Relaxed structures from a DFT study of PF adsorbed on Mo/Si-terminated tetragonal MoSi2(110)

They can include metastable forms and reference structures, such as a clean host or a free molecule. Learned potentials proposed many of the starting structures, and made any amorphous part.

A slab (FMo28PSi56), relaxed in rev-vdW-DF2 with the first 42 atoms held:
86
Lattice="12.0174 0 0 -6.0044 10.4182 0 0 0 22.5" pbc="T T F"
Si 10.746 0.245 6
Mo 8.155 0.744 6
Si 5.564 1.243 6
Si 3.021 1.733 6
Mo 0.43 2.232 6
Si 9.857 2.732 6
Si 7.314 3.222 6
Mo 4.723 3.721 6
Si 2.132 4.22 6
Si -0.411 4.71 6
Mo -3.002 5.209 6
Si 6.424 5.708 6
Si 3.881 6.198 6
Mo 1.29 6.697 6
Si -1.301 7.197 6
Si -3.844 7.686 6
Mo 5.583 8.186 6
Si 2.992 8.685 6
Si 0.449 9.175 6
Mo -2.142 9.674 6
Si -4.733 10.173 6
Mo 0 0 8.274
Si 9.426 0.499 8.274
Si 6.884 0.989 8.274
Mo 4.293 1.488 8.274
Si 1.702 1.988 8.274
Si -0.841 2.477 8.274
Mo 8.585 2.977 8.274
Si 5.994 3.476 8.274
Si 3.451 3.966 8.274
Mo 0.86 4.465 8.274
Si -1.731 4.964 8.274
Si 7.744 5.454 8.274
Mo 5.153 5.953 8.274
Si 2.562 6.452 8.274
Si 0.019 6.942 8.274
Mo -2.572 7.441 8.274
Si 6.854 7.941 8.274
Si 4.312 8.431 8.274
Mo 1.721 8.93 8.274
Si -0.871 9.429 8.274
Si -3.413 9.919 8.274
Mo 8.156 0.737 10.518
Si 3.054 1.725 10.511
Si 9.824 2.74 10.511
Mo 4.722 3.728 10.518
Mo -3.006 5.215 10.515
Mo 1.291 6.697 10.507
Mo 5.583 8.186 10.507
Mo -2.138 9.668 10.515
Si 10.747 0.24 10.599
Si 5.583 1.237 10.556
Mo 0.43 2.233 10.568
Si 7.294 3.228 10.556
Si 2.13 4.225 10.599
Si -0.41 4.715 10.599
Si 6.422 5.717 10.57
Si 3.876 6.202 10.566
Si -1.297 7.191 10.566
Si -3.848 7.692 10.566
Si 2.997 8.681 10.566
Si 0.451 9.166 10.57
Si -4.735 10.168 10.598
Mo 4.338 1.477 12.695
Si 1.928 1.944 12.742
Si -1.068 2.521 12.743
Mo 8.539 2.988 12.694
Mo 5.15 5.988 12.715
Mo -2.572 7.442 12.713
Mo 1.724 8.895 12.715
Mo 0.009 0.038 12.79
Si 6.93 0.97 12.844
Si 5.948 3.495 12.843
Mo 0.852 4.427 12.79
Si 7.758 5.461 12.826
Si 2.524 6.419 12.808
Si 0.046 6.907 12.811
Si 6.827 7.977 12.811
Si 4.349 8.464 12.808
Si -0.885 9.422 12.826
Si 9.369 0.494 12.87
Si 3.509 3.971 12.87
Si -1.791 4.98 12.858
Si -3.353 9.904 12.858
P 0.43 2.235 14.359
F 0.421 2.236 15.991

A slab (FMo28PSi56), relaxed in rev-vdW-DF2 with the first 42 atoms held:
86
Lattice="12.0174 0 0 -6.0044 10.4182 0 0 0 22.5" pbc="T T F"
Si 10.746 0.245 6
Mo 8.155 0.744 6
Si 5.564 1.243 6
Si 3.021 1.733 6
Mo 0.43 2.232 6
Si 9.857 2.732 6
Si 7.314 3.222 6
Mo 4.723 3.721 6
Si 2.132 4.22 6
Si -0.411 4.71 6
Mo -3.002 5.209 6
Si 6.424 5.708 6
Si 3.881 6.198 6
Mo 1.29 6.697 6
Si -1.301 7.197 6
Si -3.844 7.686 6
Mo 5.583 8.186 6
Si 2.992 8.685 6
Si 0.449 9.175 6
Mo -2.142 9.674 6
Si -4.733 10.173 6
Mo 0 0 8.274
Si 9.426 0.499 8.274
Si 6.884 0.989 8.274
Mo 4.293 1.488 8.274
Si 1.702 1.988 8.274
Si -0.841 2.477 8.274
Mo 8.585 2.977 8.274
Si 5.994 3.476 8.274
Si 3.451 3.966 8.274
Mo 0.86 4.465 8.274
Si -1.731 4.964 8.274
Si 7.744 5.454 8.274
Mo 5.153 5.953 8.274
Si 2.562 6.452 8.274
Si 0.019 6.942 8.274
Mo -2.572 7.441 8.274
Si 6.854 7.941 8.274
Si 4.312 8.431 8.274
Mo 1.721 8.93 8.274
Si -0.871 9.429 8.274
Si -3.413 9.919 8.274
Mo 8.159 0.738 10.515
Mo 0.431 2.226 10.518
Si 7.347 3.213 10.511
Si 2.098 4.228 10.511
Mo -3.003 5.215 10.518
Mo 1.287 6.703 10.515
Mo 5.583 8.186 10.507
Mo -2.142 9.674 10.507
Si 10.748 0.237 10.57
Si 5.563 1.239 10.598
Si 3.022 1.729 10.598
Si 9.875 2.726 10.557
Mo 4.723 3.721 10.568
Si -0.43 4.716 10.557
Si 6.423 5.713 10.599
Si 3.883 6.203 10.598
Si -1.302 7.205 10.57
Si -3.849 7.691 10.566
Si 2.996 8.68 10.566
Si 0.445 9.18 10.566
Si -4.728 10.169 10.566
Mo 8.631 2.965 12.695
Si 6.22 3.432 12.742
Si 3.225 4.008 12.742
Mo 0.815 4.477 12.696
Mo -2.575 7.475 12.715
Mo 1.721 8.93 12.713
Mo 6.016 10.383 12.715
Si 9.412 0.492 12.827
Mo 4.301 1.526 12.789
Si -0.795 2.458 12.844
Si -1.777 4.983 12.843
Mo 5.144 5.915 12.79
Si 0.033 6.949 12.827
Si 6.816 7.907 12.808
Si 4.339 8.395 12.811
Si -0.899 9.464 12.811
Si -3.375 9.952 12.808
Si 6.943 0.973 12.857
Si 1.644 1.981 12.87
Si 7.801 5.46 12.87
Si 2.502 6.468 12.857
P 4.722 3.719 14.36
F 4.722 3.72 15.991

A slab (FMo28PSi56), relaxed in rev-vdW-DF2 with the first 42 atoms held:
86
Lattice="12.0174 0 0 -6.0044 10.4182 0 0 0 22.5" pbc="T T F"
Si 10.746 0.245 6
Mo 8.155 0.744 6
Si 5.564 1.243 6
Si 3.021 1.733 6
Mo 0.43 2.232 6
Si 9.857 2.732 6
Si 7.314 3.222 6
Mo 4.723 3.721 6
Si 2.132 4.22 6
Si -0.411 4.71 6
Mo -3.002 5.209 6
Si 6.424 5.708 6
Si 3.881 6.198 6
Mo 1.29 6.697 6
Si -1.301 7.197 6
Si -3.844 7.686 6
Mo 5.583 8.186 6
Si 2.992 8.685 6
Si 0.449 9.175 6
Mo -2.142 9.674 6
Si -4.733 10.173 6
Mo 0 0 8.274
Si 9.426 0.499 8.274
Si 6.884 0.989 8.274
Mo 4.293 1.488 8.274
Si 1.702 1.988 8.274
Si -0.841 2.477 8.274
Mo 8.585 2.977 8.274
Si 5.994 3.476 8.274
Si 3.451 3.966 8.274
Mo 0.86 4.465 8.274
Si -1.731 4.964 8.274
Si 7.744 5.454 8.274
Mo 5.153 5.953 8.274
Si 2.562 6.452 8.274
Si 0.019 6.942 8.274
Mo -2.572 7.441 8.274
Si 6.854 7.941 8.274
Si 4.312 8.431 8.274
Mo 1.721 8.93 8.274
Si -0.871 9.429 8.274
Si -3.413 9.919 8.274
Mo 8.166 0.738 10.528
Mo 0.43 2.233 10.512
Mo 4.711 3.727 10.527
Mo 9.011 5.206 10.53
Si 3.873 6.211 10.549
Mo 1.284 6.682 10.5
Mo 5.59 8.201 10.5
Si 3.001 8.672 10.549
Mo -2.137 9.677 10.53
Si 10.746 0.252 10.575
Si 5.565 1.249 10.588
Si 3.023 1.736 10.582
Si 9.855 2.729 10.582
Si 7.313 3.216 10.587
Si 2.132 4.213 10.575
Si -0.42 4.704 10.565
Si 6.424 5.728 10.561
Si -1.303 7.185 10.564
Si -3.841 7.698 10.564
Si 0.449 9.155 10.561
Si -4.723 10.179 10.564
Mo 0.025 0.029 12.715
Mo 0.836 4.436 12.715
Mo 5.118 6.021 12.699
Mo -2.572 7.442 12.713
Mo 1.755 8.862 12.699
Si 6.917 0.75 12.798
Mo 4.375 1.486 12.78
Si 1.711 1.988 12.815
Si -0.85 2.478 12.815
Mo 8.503 2.98 12.78
Si 5.961 3.715 12.797
Si -1.788 4.931 12.843
Si 7.76 5.501 12.845
Si 2.528 6.382 12.799
Si 0.042 6.918 12.809
Si 6.831 7.966 12.809
Si 4.346 8.501 12.798
Si -0.887 9.383 12.845
Si -3.356 9.953 12.843
Si 9.425 0.471 12.874
Si 3.453 3.995 12.874
P 6.443 2.232 14.397
F 6.456 2.223 16.049
